DFT results

r2SCAN+rVV10 run on NaRb3Te2 [No. 72] finished: mean atomic volume = 42.2 A^3/atom
r2SCAN run on Ni12GaGe3 [P4/mmm] finished: (ρλ)_max (worst transport axis) = 37.8 ×10⁻¹⁶ Ω m², degree of transport spin polarisation = 29 %